## ZnPSeS2 in C2/m
LMBJ results
conduction-band effective mass: 0.36 m_e

## NaYSSe in R3m, No. 160
LMBJ results
conduction-band effective mass: 0.65 m_e

## NaIrS2 in R-3m
PBEsol results
conduction-band effective mass: 0.35 m_e

## ordered Rb0.6K0.4I in Immm, No. 71
PBEsol results
conduction-band effective mass: 0.32 m_e

## BaCdO2 in R-3m, No. 166
mTASK results
conduction-band effective mass: 0.34 m_e

## Li2YRhO4 in P2/m, No. 10
PBEsol results
conduction-band effective mass: 1.41 m_e

## Na2TlInBr4 in P2/m, No. 10
PBEsol results
remark: doubtful
conduction-band effective mass: 0.54 m_e

## chalcopyrite LiInS2 in I-42d
r²SCAN results
conduction-band effective mass: 0.32 m_e